Simulation summary

We ran HSEsol on As substituting for Si (site 8 of 9) in GeSi3 (P3m1) (1 in 36) (remark: doubtful) and found that its net μ$_{spin}$ per cell is 0.500 Bohr magnetons and its maximum spin magnetic moment on a single atom is 0.005 Bohr magnetons.

We ran DFT-PBE on a N atom occupying an O lattice site (next to 1 Cd, 1 Mg and 2 Zn) in MgCdZnO$_3$ (Cmc2$_1$, No. 36) (doped with 8.33% nitrogen) and found that its net μ$_{spin}$ per cell is 0.999 Bohr magnetons.

When a Ga atom occupying a Si lattice site in Na$_2$CdSiO$_4$ (C222$_1$, No. 20) (1 in every 4 substituted) is calculated with DFT-r2SCAN, the net μ$_{spin}$ per cell is 1 Bohr magnetons and the maximum spin magnetic moment on a single atom is 0.157 Bohr magnetons.

We ran DFT-PBE on a N atom occupying a S lattice site (next to 3 Cd and 1 Zn) in CdZnS$_2$ (P3m1, No. 156) (doped with 5.56% nitrogen) (remark: doubtful) and found that its net μ$_{spin}$ per cell is 0.329 Bohr magnetons and its maximum spin magnetic moment on a single atom is 0.083 Bohr magnetons.

When a P atom occupying a C lattice site in TiCrC$_2$ (R$\bar{3}$m, No. 166) (1 in every 14 substituted) is calculated with DFT-PBE (remark: doubtful: the cells may be in different spin or electronic states, so their differences needn't come from the stated change), the net μ$_{spin}$ per cell is 0.003 Bohr magnetons.

We ran r²SCAN+rVV10 on an As atom occupying a Se lattice site in Sn$_4$S$_5$Se$_2$Te (Cm, No. 8) (1 in every 4 substituted) (remark: doubtful) and found that its net μ$_{spin}$ per cell is 0.333 Bohr magnetons and its maximum spin magnetic moment on a single atom is 0.097 Bohr magnetons.

When Fe substituting for In in zinc-blende InSb (F-43m) (1 in 16) is calculated with DFT-r2SCAN, the net μ$_{spin}$ per cell is 5 Bohr magnetons and the maximum spin magnetic moment on a single atom is 3.514 Bohr magnetons.

We ran DFT-PBE on N substituting for O in ZrO2 (Ccce) (under -3.6% of biaxial strain in the (110) plane, 12.5% N) and found that its net μ$_{spin}$ per cell is 1 Bohr magnetons and its maximum spin magnetic moment on a single atom is 0.511 Bohr magnetons.

When the neutral Ge vacancy in GeSi$_2$N$_4$ (P2$_1$/m, No. 11) (28-atom simulation cell) is calculated with DFT-PBE, the net μ$_{spin}$ per cell is 4 Bohr magnetons.

When a B atom occupying a Si lattice site in Mg$_2$TiSiO$_6$ (R3, No. 146) (1 in every 4 substituted) is calculated with DFT-PBEsol, the net μ$_{spin}$ per cell is 1 Bohr magnetons and the maximum spin magnetic moment on a single atom is 0.097 Bohr magnetons.

When a neutral Y vacancy in YScInN3 (P3m1) (24-atom cell) is calculated with DFT-r2SCAN, the net μ$_{spin}$ per cell is 2.946 Bohr magnetons and the maximum spin magnetic moment on a single atom is 0.342 Bohr magnetons.

When a neutral K vacancy (4-fold site) in K3TaO8 (I-42m) (24-atom cell) is calculated with DFT-r2SCAN, the net μ$_{spin}$ per cell is 1 Bohr magnetons and the maximum spin magnetic moment on a single atom is 0.092 Bohr magnetons.

We ran r²SCAN+D4 on a F atom occupying an O lattice site in CsCuO (Cmcm, No. 63) (doped with 12.5% fluorine) and found that its net μ$_{spin}$ per cell is 1 Bohr magnetons and its maximum spin magnetic moment on a single atom is 0.216 Bohr magnetons.

When the neutral As vacancy (site 1 of 5) in Al$_8$P$_3$As$_5$ (Cm, No. 8) (32-atom simulation cell) is calculated with PBE+D4 (remark: doubtful), the net μ$_{spin}$ per cell is 0.109 Bohr magnetons and the maximum spin magnetic moment on a single atom is 0.067 Bohr magnetons.

When the neutral Al vacancy (site 4 of 4) in Al$_4$BAs$_5$ (Cm, No. 8) (30-atom simulation cell) is calculated with DFT-PBE (remark: doubtful), the net μ$_{spin}$ per cell is 0.180 Bohr magnetons and the maximum spin magnetic moment on a single atom is 0.022 Bohr magnetons.

We ran DFT-PBEsol on Si substituting for N in Li4NH (I41/a) (1 in 10) and found that its net μ$_{spin}$ per cell is 1 Bohr magnetons and its maximum spin magnetic moment on a single atom is 0.210 Bohr magnetons.

We ran DFT-PBEsol on a Fe atom occupying a Ti lattice site in SrTiO$_3$ (P4mm, No. 99) (12.5% Fe doping, -0.8% biaxial strain in the (001) plane) and found that its net μ$_{spin}$ per cell is 2 Bohr magnetons and its maximum spin magnetic moment on a single atom is 1.549 Bohr magnetons.

When a C atom occupying a N lattice site (site 1 of 3) in BaSi$_6$N$_8$ (Imm2, No. 44) (doped with 12.5% carbon) is calculated with DFT-PBE, the net μ$_{spin}$ per cell is 1 Bohr magnetons and the maximum spin magnetic moment on a single atom is 0.286 Bohr magnetons.

When the neutral Al vacancy in ScInAlN$_3$ (P3m1, No. 156) (24-atom simulation cell) is calculated with DFT-PBE (remark: doubtful: the moment doesn't fit the electron count, so bands are partly filled on this k-mesh), the net μ$_{spin}$ per cell is 1.282 Bohr magnetons and the maximum spin magnetic moment on a single atom is 0.262 Bohr magnetons.

We ran DFT-PBEsol on C substituting for N in wurtzite AlN (P63mc) (under +0.75% of biaxial strain in the (0001) plane, 1 in 18) (remark: doubtful) and found that its net μ$_{spin}$ per cell is 1 Bohr magnetons.

When a neutral native Ge interstitial in hexagonal Ge$_2$Bi$_2$Te$_5$ (P$\bar{3}$m1, No. 164) (36-atom simulation cell) is calculated with LAK (remark: doubtful: the moment doesn't fit the electron count, so bands are partly filled on this k-mesh), the net μ$_{spin}$ per cell is 0.666 Bohr magnetons and the maximum spin magnetic moment on a single atom is 0.060 Bohr magnetons.

When the neutral Se vacancy (site 3 of 4) in WMoSe$_2$Te$_2$ (P3m1, No. 156) (36-atom simulation cell) is calculated with DFT-r2SCAN (remark: doubtful), the net μ$_{spin}$ per cell is 0.105 Bohr magnetons and the maximum spin magnetic moment on a single atom is 0.031 Bohr magnetons.

We ran rSCAN on an As atom occupying a Se lattice site in wurtzite CdSe (P6$_3$mc, No. 186) (1 in every 18 substituted) (remark: doubtful: the moment doesn't fit the electron count, so bands are partly filled on this k-mesh) and found that its net μ$_{spin}$ per cell is 0.600 Bohr magnetons and its maximum spin magnetic moment on a single atom is 0.128 Bohr magnetons.

We ran DFT-PBEsol on a Bi atom occupying a Ti lattice site in Sr$_3$ZrTi$_2$O$_9$ (P$\bar{3}$, No. 147) (1 in every 6 substituted) and found that its net μ$_{spin}$ per cell is 1 Bohr magnetons and its maximum spin magnetic moment on a single atom is 0.117 Bohr magnetons.